{"compound": "F in hcp Ru at the symmetric tilt grain boundary with boundary plane (10-11) and rotation axis [1-210]", "system": "one segregated atom for every 0.66 nm² of boundary", "method": "RPBE", "remark": "the same calculation in r2SCAN missed its lab check", "solute segregation energy to the lowest-energy site from a substitutional site in bulk Ru (negative if bound) [eV]": -0.70}